DFT results

| formula | case | functional | remark | result |
|---|---|---|---|---|
| clean m-ZrO<sub>2</sub>(-111) | surface O atom (bonded to 3 Zr, and to Zn of the adsorbate; 0.6 Å below the adsorbate-free surface's top heavy atom) beside intact adsorbed ZnEt2, coverage 0.75 × 10¹⁴ cm⁻² | PBEsol ΔSCF on r2SCAN+rVV10 geometries | its lab check passed, but had no case like this | BE(O 1s) relative to E<sub>vac</sub> of the surface prior to adsorption (single-line experimental calibration) 535.05 eV; ΔE<sub>B</sub>(O 1s) relative to the substrate line -0.29 eV |
| α-cristobalite SiO2(101) with 4.9 single silanols per nm² | O atom (in C6H16O4V; bonded to H and V; accepting 2 H bonds from O, donating an H bond to O; one of 2 alike) of the adsorbed product of the step O-VO(OiPr)2* + H2O → O-V(OH)2(OiPr)2* (earlier: VO(OiPr)3 binds at O-H and loses OiPr as iPrOH), coverage 0.61 per nm² | PBEsol ΔSCF on r2SCAN+rVV10 geometries | its lab check passed, but had no case like this; the product may have lower forms | BE(O 1s) relative to E<sub>vac</sub> of the surface prior to adsorption (single-line experimental calibration) 537.19 eV; ΔE<sub>B</sub>(O 1s) relative to the substrate line -0.75 eV |
| hydroxylated m-HfO<sub>2</sub>(001) slab with 7.6 bridge-bonded OH per nm² of surface | surface O atom (bonded to 2 Hf, and to Si of the adsorbate; 0.1 Å below the adsorbate-free surface's top heavy atom) beside intact adsorbed SiCl4, coverage 0.95 × 10¹⁴ cm⁻² | PBEsol ΔSCF on r2SCAN+rVV10 geometries | its lab check passed, but had no case like this | BE(O 1s) relative to E<sub>vac</sub> of the surface prior to adsorption (single-line experimental calibration) 536.56 eV; ΔE<sub>B</sub>(O 1s) relative to the substrate line 1.16 eV |
| ZnO(0001) (wurtzite, hydroxylated, 5.6 bridging OH/nm²) | surface O atom (bonded to Zn, and to C of the adsorbate; accepting an H bond from O; 0.6 Å above the adsorbate-free surface's top heavy atom) beside intact adsorbed hexafluoroacetylacetone (enol), coverage 0.92 × 10¹⁴ cm⁻² | PBEsol ΔSCF on r2SCAN+rVV10 geometries | its lab check passed, but had no case like this; the slab has an unscreened polarization field; the slab's own field lowers the top's lines by roughly 0.2 eV against the substrate's; a bond of the surface opens | BE(O 1s) relative to E<sub>vac</sub> of the surface prior to adsorption (single-line experimental calibration) 534.32 eV; ΔE<sub>B</sub>(O 1s) relative to the substrate line 0.79 eV |
| hydroxylated anatase TiO2(001), with 4.7 terminal OH per nm² | O atom (in CH3O3S; bonded to S) of the adsorbed product of the step OH* + MeSO3H → O3SMe* + H2O, coverage 0.78 per nm² | PBEsol ΔSCF on r2SCAN+rVV10 geometries | its lab check passed, but had no case like this; the real surface's full reconstruction is left out; the product may have lower forms | BE(O 1s) relative to E<sub>vac</sub> of the surface prior to adsorption (single-line experimental calibration) 537.46 eV; ΔE<sub>B</sub>(O 1s) relative to the substrate line 1.78 eV |
| hydroxylated α-Al<sub>2</sub>O<sub>3</sub>(0001) (15.3 bridging OH/nm²) | surface O atom (bonded to H and 2 Al, and to Hf of the adsorbate; donating 2 H bonds to O; 0.1 Å above the adsorbate-free surface's top heavy atom) beside the adsorbed product of the step O-H* + HfI4 → O-HfI3* + HI, coverage 0.73 × 10¹⁴ cm⁻² | r2SCAN ΔSCF on r2SCAN+rVV10 geometries | its lab check passed, but had no case like this; the product may have lower forms | BE(O 1s) relative to E<sub>vac</sub> of the surface prior to adsorption (single-line experimental calibration) 535.98 eV; ΔE<sub>B</sub>(O 1s) relative to the substrate line 1.74 eV; initial-state O 1s chemical shift referenced to the substrate signal 1.49 eV; relaxation contribution to the O 1s chemical shift with respect to the substrate peak 0.25 eV |
| clean (010) surface of β-Ga<sub>2</sub>O<sub>3</sub> | surface O atom (bonded to 2 Ga, and to Al of the adsorbate; 0.4 Å above the adsorbate-free surface's top heavy atom) beside reacted AlMe3 (split into C2H6Al (on Ga and O) and CH3 (on Ga)), coverage 0.73 × 10¹⁴ cm⁻² | HSE06 ΔSCF on r2SCAN+rVV10 geometries | its lab check passed, but had no case like this; the surface is metastable, as it has a lower form; other products may be lower | BE(O 1s) relative to E<sub>vac</sub> of the surface prior to adsorption (single-line experimental calibration) 537.75 eV; ΔE<sub>B</sub>(O 1s) relative to the substrate line 1.46 eV |
| adsorbate-free Cu(100) | O atom (in CO; bonded to C) of reacted W(CO)6 (split into C5O5W (on Cu) and CO (on Cu)), coverage 0.99 × 10¹⁴ cm⁻² | PBEsol ΔSCF on r2SCAN+rVV10 geometries | its lab check passed, but had no case like this; other products may be lower | BE(O 1s) relative to the Fermi edge with single-line experimental calibration 530.87 eV |
| Si(100)-(2×1), with one F on each dimer atom | O atom (in C5H2F6O2; bonded to C, and to Si of the surface; accepting an H bond from O) of reacted hexafluoroacetylacetone (enol) (inserted into a surface Si-Si bond), coverage 0.85 per nm² | PBEsol ΔSCF on r2SCAN+rVV10 geometries | its lab check passed, but had no case like this; other products may be lower | BE(O 1s) relative to E<sub>vac</sub> of the surface prior to adsorption (single-line experimental calibration) 538.48 eV |
| hydroxylated (0001) surface of hexagonal La<sub>2</sub>O<sub>3</sub> with 10.0 OH groups per nm² | surface O atom (bonded to 3 La, and to Mo of the adsorbate; 0.8 Å below the adsorbate-free surface's top heavy atom) beside intact adsorbed MoO2Cl2, coverage 0.83 × 10¹⁴ cm⁻² | PBEsol ΔSCF on r2SCAN+rVV10 geometries | its lab check passed, but had no case like this; one of several forms of this termination; the surface is metastable, as it has a lower form; partly dissociated, with a bond stretched by over 18%; a bond of the surface opens; a little less sure, as it converged slowly | BE(O 1s) relative to E<sub>vac</sub> of the surface prior to adsorption (single-line experimental calibration) 534.00 eV |